Calculated properties

Compound  Symmetry  System  Functional  Remark  Result
gaseous LiC4H9O, the monomer of Li8(OtBu)8  -  from the crystal with space group I-4, 1 formula unit per primitive cell  rev-vdW-DF2  -  μ 5.44 D; minimum harmonic wave number 116 cm-1
underdense amorphous InGaZnO4 of density 4.75 g/cm³  -  O atom (bonded to 1 In, 1 Ga and 1 Zn at 1.81 to 2.14 Å), defect-free, quenched sample 8  HSE06 on r²SCAN geometries  such values missed their lab check; a learned potential made the glass  ¹⁷O quadrupole coupling C_Q (eQV_zz/h) 5.43 MHz
Cu in place of one Si atom 4.4 Å below the Co/Si-terminated CoSi(100) surface  -  -  RPBE on rescaled rev-vdW-DF2 geometries  the same calculation in rev-vdW-DF2 missed its lab check on pure metals; the clean slab may be magnetic  substitution energy of Cu for Si relative to bulk Cu and bulk Si 1.62 eV
second transition state in the aqueous oxidation of the Ge-Si bond of GeH(OH)2-SiH3 (a cluster model of SiGe) by H2O2  -  3 further explicit waters, etchant at 1 mol/L, multistep oxidation; at this point: Ge-Si breaks and H transfer  ωB97M-V/SMD//B3LYP-D4  -  Wiberg bond order (WBO) of the germanium–silicon bond to the leaving group 0.67; net atomic charge of the germanium centre from intrinsic atomic orbitals 0.82 e; leaving-silicon IAO charge 0.71 e
adsorbate-free Ru(0001) surface  -  ordered monolayer of the carboxylic acid C13H26O2 (R-COOH → RCOO* + ½ H2, R = dodecyl), 3.97 molecules per nm², 1 per cell  rev-vdW-DF2  -  number of gauche defects in the chains 0 per cell; ⟨N_bonds⟩ (molecule–surface) 2 per molecule; bond length ⟨r(O_mol–Ru_surf)⟩ 2.10 angstrom
one Au atom on free-standing monolayer 1T-HfSe2 with two Se vacancies, one in each face and as close as they can be  -  -  RPBE on r²SCAN+rVV10 geometries  the same calculation in r2SCAN+rVV10 missed its lab check; the empty opening is metastable  binding energy at the global-minimum site with respect to the free atom, positive if bound 3.57 eV; ΔE_TS for atom permeation, referenced to the gas-phase atom -2.53 eV; most favourable site energy, adatom on the perfect sheet taken as zero -2.99 eV; energy of the penetration transition state referenced to the adatom on the pristine sheet -1.94 eV
single Ir adatom at an Si-substituted A-type step of Ir(111), with every second edge atom replaced by Si  -  -  r²SCAN+rVV10  this method missed its lab check on metal adatoms; the added element's arrangement is assumed  energy change on adsorbing a free atom at the step's foot (negative if bound) -7.099 eV
pristine anatase TiO2(101)  -  ordered monolayer of the phosphonic acid C10H6F17O3P (R-PO(OH)2 → RPO3H* + H*, R = 1H,1H,2H,2H-perfluorodecyl, H* on a surface anion), 3.45 molecules per nm², 2 per cell  optB88-vdW on rev-vdW-DF2 geometries  this kind of calculation missed its lab check; such changes were mostly too negative  work function change upon coating (vacuum level shift, no band bending) 0.39 eV
Cl atom loss from gaseous IrF3Cl to form IrF3  -  -  PBE0-D3(BJ)//ωB97X-D3(BJ)  not checked against measurements  BDE(0 K) 3.01 eV
diamond cubic Si  Fd-3m  Mo on Si's site, in its lowest form at each charge  DD-r²SCAN  -  lowest principal elastic dipole moment at charge -1 and E_F = E_v (positive sign: defect expands the lattice) 1.8 eV; P_2 (principal elastic dipole components ordered P_1 ≤ P_2 ≤ P_3, positive = expansive), q = -1, E_F = E_VBM 1.8 eV; largest elastic dipole eigenvalue at charge -1, Fermi energy at the valence-band maximum (positive if the lattice expands) 4.2 eV
reaction SbCl2Br(g) + e⁻ → SbCl2⁺(g) + Br⁻(g) + e⁻  -  -  r²SCAN-D4//ωB97X-D3(BJ)  not checked against measurements  0 K thermochemical threshold energy 7.86 eV
O-transfer step from adsorbed MoOBr to the Mo(111) surface, MoOBr* → MoBr* + O*  -  -  harmonic transition-state theory on optB88-vdW//rev-vdW-DF2  the same calculation in rev-vdW-DF2 missed its lab check on barriers  log10 of the forward rate coefficient in s⁻¹ at 200 °C 5.2; log10 of the forward rate coefficient in s⁻¹ at 300 °C 6.5; log10 of the forward rate coefficient in s⁻¹ at 400 °C 7.5; log10 of the reverse rate coefficient in s⁻¹ per surface site at 300 °C, for unit coverages of the reacting species 7.4
wurtzite-type Ga0.75Sc0.25N with indium substituted on 2.08% of the cation sites  -  stress-free, one quasi-random Ga35Sc12InN48 cell  r²SCAN+rVV10  not checked against measurements  static relative permittivity ε_r normal to c at constant strain 10.44; static dielectric constant parallel to c at constant strain, ε_∥^S 12.54
α-Al2O3  R-3c  Mo on Al's site, in its lowest form at each charge  DFT-HSE06  the supercell may bias an open shell's anisotropy; not checked against measurements  (+1/0) charge transition level above the VBM at -1.5% hydrostatic volume change 3.483 eV; (+1/0) charge transition level above the VBM at +1.5% hydrostatic volume change 3.429 eV; CTL (+1/0) referenced to the valence band edge, -2% in-plane biaxial strain on (001) 3.480 eV; CTL (+1/0) referenced to the valence band edge, +2% in-plane biaxial strain on (001) 3.211 eV; ε(+1/0) − E_VBM under [100] uniaxial stress at -1% strain 3.463 eV; ε(+1/0) − E_VBM under [100] uniaxial stress at +1% strain 3.423 eV
alpha-Ga2O3  R-3c  N on O's site, charge -1, no free-carrier scattering, 1e20 defects/cm³, averaged over directions  HSE06 (partly with r²SCAN force constants) + T-matrix and Boltzmann transport  the same calculation in r2SCAN missed its lab check on dopants that give free carriers; the defect's scattering is probably a little low  LTC at 300 K with the defect modelled solely by changes in interatomic force constants 14.4 W/m·K
indium zinc oxide (amorphous, 1 In per 3 Zn)  -  O atom (bonded to 1 In and 3 Zn at 1.97 to 2.11 Å), defect-free, quenched sample 1  r²SCAN with semicore states  such values missed their lab check; a learned potential made the glass  ¹⁷O quadrupole coupling C_Q (eQV_zz/h) -2.38 MHz